First-principles data

crystal; symmetry; system; functional; remark; result
Ag4TiSe4; I-42m; holes; r²SCAN + SOC; The undoped crystal's own electrons and holes change the coefficient by 10 μV/K or more up to 10¹⁸ per cm³ at 900 K, and the second set's often at heavier doping and lower temperature too. Those values hang on the gap, and on giving electrons and holes the same relaxation time. r2SCAN usually makes a gap too narrow. HSE06 gives these bands a gap of 1.92 eV; "(PF/τ)_max (300 K) 9.8 ×10¹⁰ W/(m K² s); (PF/τ)_max (600 K) 26 ×10¹⁰ W/(m K² s); (PF/τ)_max (900 K) 42 ×10¹⁰ W/(m K² s)"
Pd₁₇Se₁₅; #221; at 600 K; r2SCAN; -; "cubic-to-harmonic force ratio in percent at classical thermal displacements 29; Γ_4ph as a percentage of Γ_total for heat-carrying phonons 21; percentage contribution of tunneling to thermal conductivity 42"